Simulation summary

one-shot HSE06 on r2SCAN+rVV10 orbitals and geometries predicts that a free-standing (100) film of 6 cation layers cut from monoclinic (P21/c) Hf0.5Zr0.5O2 (Hf and Zr in alternate planes, at +3% biaxial strain, bare) (remark: not checked against measurements; the k-mesh can miss a band edge) has an ionisation energy (mean of both faces) of 8.31 eV, an electron affinity referenced to the mean vacuum level of the two surfaces of 3.24 eV and a calculated energy band gap (counting any surface states) of 5.07 eV.
one-shot HSE06 on r2SCAN+rVV10 orbitals and geometries predicts that an unsupported (110) nanosheet comprising 8 cationic layers of m-ZrO2 (P21/c) (1 added O (peroxo) per side per 39 Å² cell) (remark: this method missed its lab check; the k-mesh can miss a band edge) has an IP (bulk VBM, average of both sides) of 7.30 eV.